DFT results

hexagonal CsTaO2Cl2 [P-62m]; r2SCAN+rVV10; shear modulus G 23 GPa; Young modulus 57 GPa
orthorhombic LuPd [Pnma], nonmagnetic calculation; DFT-r2SCAN; shear modulus G 30 GPa; Young modulus 82 GPa
cubic Ti3Ni3Sb4 [I-43d]; r2SCAN+rVV10; shear modulus G 47 GPa; Young modulus 126 GPa
cubic V2ReIr [Fm-3m], nonmagnetic calculation; DFT-r2SCAN; shear modulus G 114 GPa; Young modulus 302 GPa
cubic CaLu3N3 [Pm-3m], nonmagnetic calculation; DFT-r2SCAN; shear modulus G 108 GPa; Young modulus 255 GPa
orthorhombic V3BeN [Cmcm]; DFT-r2SCAN; shear modulus G 141 GPa; Young modulus 351 GPa
tetragonal TaNi8 [I4/mmm]; DFT-PBE; shear modulus G 86 GPa; Young modulus 227 GPa
UCo3 [Pm-3m]; DFT-r2SCAN; shear modulus G 89 GPa; Young modulus 230 GPa
GdTe [Fm-3m]; DFT-r2SCAN; shear modulus G 24.2 GPa; Young modulus 64 GPa
monoclinic ScIr2Si2 [P21/c]; DFT-r2SCAN; shear modulus G 93 GPa; Young modulus 241 GPa
tetragonal Ce2CoIn8 [P4/mmm]; DFT-PBE; shear modulus G 37.3 GPa; Young modulus 93 GPa
α-aluminum oxide [R-3c]; DFT-PBE; shear modulus G 146 GPa; Young modulus 361 GPa; vs experimental value: shear modulus = 163 GPa (ceramic, pore-free), Young's modulus = 370 GPa (ceramic, sintered)
hexagonal LaNiPt4 [P-6m2]; DFT-PBE; shear modulus G 66.7 GPa; Young modulus 177 GPa
orthorhombic Pd4CuHg2Sn [Cmmm]; DFT-r2SCAN; shear modulus G 29 GPa; Young modulus 82 GPa
rhombohedral Rb5CuP2 [R-3m]; r2SCAN+rVV10; shear modulus G 8 GPa; Young modulus 21.3 GPa
Tl2BaGeTe4 [I-42m]; r2SCAN+rVV10; shear modulus G 5 GPa; Young modulus 14 GPa
tetragonal Ti2Pd2In [P4/mbm]; DFT-r2SCAN; shear modulus G 41.6 GPa; Young modulus 114 GPa
rhombohedral BiFeO3 (bismuth ferrite) [R-3]; r2SCAN+U; shear modulus G 24.6 GPa; Young modulus 60 GPa
rhombohedral LiAuF6 (lithium hexafluoroaurate) [R-3]; r2SCAN+rVV10; shear modulus G 22 GPa; Young modulus 54 GPa
orthorhombic Ca2SiB7 [Cmmm]; DFT-r2SCAN; shear modulus G 73 GPa; Young modulus 179 GPa
orthorhombic TiV2Si4Sb2 [Cmcm]; DFT-PBE; shear modulus G 104 GPa; Young modulus 247 GPa
cubic ScCuSn [F-43m]; DFT-r2SCAN; shear modulus G 62 GPa; Young modulus 152 GPa
orthorhombic ThZrMn4 [Cmc21]; DFT-r2SCAN; shear modulus G 55 GPa; Young modulus 129 GPa
tetragonal Cs2TlTaSe4 [I-42m]; r2SCAN+rVV10; shear modulus G 5 GPa; Young modulus 13 GPa
ScZr2Sb [P42/mmc]; DFT-r2SCAN; shear modulus G 40 GPa; Young modulus 106 GPa
rhombohedral TlSmTe2 [R-3m]; r2SCAN+rVV10; shear modulus G 21 GPa; Young modulus 53 GPa
trigonal LaAl2Ge2 [P-3m1]; DFT-r2SCAN; shear modulus G 39 GPa; Young modulus 99 GPa
orthorhombic LaRhC2 [Amm2]; DFT-r2SCAN; shear modulus G 68 GPa; Young modulus 177 GPa
PtCu2Au2 [I4/mmm]; DFT-r2SCAN; shear modulus G 41 GPa; Young modulus 114 GPa
MnPdAs [P-62m]; DFT-r2SCAN; shear modulus G 18 GPa; Young modulus 51 GPa
rhombohedral Tl3BiSe3 [R3m]; r2SCAN+rVV10; shear modulus G 9 GPa; Young modulus 25 GPa
monoclinic Li3TaO4 (lithium orthotantalate) [P2/c]; DFT-r2SCAN; shear modulus G 62 GPa; Young modulus 153 GPa